DFT results

crystal, system, theory, remark, binding energy Eb of the hafnium 4f7/2 level with respect to the vacuum level of the surface without adsorbates (calibrated to one measured line) [eV]
"hydroxylated monoclinic HfO2(-111), with 2.3 terminal OH and 2.3 bridging OH per nm²", "surface Hf atom (bonded to 6 O, and to O of the adsorbate; 1.9 Å below the adsorbate-free surface's top heavy atom) beside reacted SOCl2 (split into ClOS (on Hf and O) and Cl (on Hf)), coverage 0.76 per nm²", r2SCAN ΔSCF on r2SCAN+rVV10 geometries, "its lab check passed, but had no case like this; its calibration, in a metal, may not carry over; other products may be lower; less sure for a transition metal in a compound", 21.48